Simulation summary

| Formula | Space group | Case | Functional | Remark | Result |
|---|---|---|---|---|---|
| iron(III) arsenate | P1̄ | V(Fe) (q = 0) defect, iron-rich environment | r²SCAN+U | - | total moment difference (final − initial) 4 μ_B |
| MgAl₂Se₂S₂ | R3̄m | - | DFT-HSE06 | - | theoretical electronic band gap of a single layer 3.40 eV |
| SrLaMgTaO6 | Pc | (010) surface, ending in O over O and La, from the bulk band edges | DFT-r2SCAN | - | IP 6.73 eV |
| Ag₂MgGeO₄ | I4̄ | Sr(Ag) defect, 2c position, (x, y, z) = (0, 0.5, 0.25) | DFT-HSE06 | further charges may be stable | charge-state transition level (0/+) referenced to the VBM 1.93 eV; charge-state transition level (0/+) under the CBM 0.05 eV |
| ZnSnSbP | Cc | (010) surface, ending in SnSb over P, from the bulk band edges | r²SCAN+rVV10 | - | E_vac − E_CBM 4.23 eV |
| Ba₂OSe | Pmn2₁ | F(Se) defect, Δμ at the growth limit of lowest defect ΔHf | r²SCAN+rVV10 with HSE06 band edges | - | formation energy (charge +1, Fermi level at VBM) -2.31 eV; formation energy (charge 0, Fermi level at VBM) 0.43 eV; formation energy (charge -1, Fermi level at VBM) 4.29 eV |
| Ga₀.₉₆₉B₀.₀₃₁P | F4̄3m | random alloy | DFT-r2SCAN | - | average volume per atom 19.9 Å³ per atom |
| CeRh₃ | Pm3̄m | Ce and Rh on each other's sites, charge: 0 | DFT-r2SCAN | - | defect formation energy E_form of a closely spaced antisite pair 2.83 eV |
| ordered Hf₀.₅Zr₀.₅O₂ | Pc | Mg(Hf) defect, atomically ordered alloy | PBE0 | the host may rearrange around Mg_Hf(0) | charge-state transition level (-/0) referenced to the VBM 1.39 eV |
| LiTlS | P4/nmm | Tlᵢ defect | r²SCAN+rVV10 with HSE06 band edges | further charges may be stable | charge-state transition level (-/+) referenced to the VBM 1.28 eV; charge-state transition level (-/+) under the CBM 0.23 eV |
| calcium metagermanate | P1̄ | Hᵢ defect, Δμ at the growth limit of lowest defect ΔHf | r²SCAN with HSE06 band edges | - | formation energy (charge +1, Fermi level at VBM) -2.46 eV; formation energy (charge -1, Fermi level at VBM) 5.72 eV |
| CuScS₂ | P3m1 | Cu(Sc) defect | DFT-HSE06 | further charges may be stable | charge-state transition level (2-/-) referenced to the VBM 0.37 eV; charge-state transition level (2-/-) under the CBM 1.52 eV |
| 2H-silver cobaltite | P6₃/mmc | Agᵢ defect, Δμ at the growth limit of lowest defect ΔHf | r²SCAN with HSE06 band edges | - | E_form (EF at midgap) 4.93 eV |
| Hf₀.₂₃₃Zr₀.₇₆₇S₃ | P2₁/m | random alloy | r²SCAN+rVV10 | - | average Hf–S bond length 2.62 angstrom; average Zr–S bond length 2.64 angstrom |
| ordered Mg₀.₅Zn₀.₅O | P3m1 | Tm(Zn) defect, Δμ at the growth limit of lowest defect ΔHf | r²SCAN with HSE06 band edges | - | formation energy (charge +1, Fermi level at VBM) -1.73 eV; formation energy (charge 0, Fermi level at VBM) 1.73 eV |
| Hf₂GaSb₃(101) slab | P4̄m2 | Sb termination above Ga | DFT-r2SCAN | - | workfunction 4.70 eV |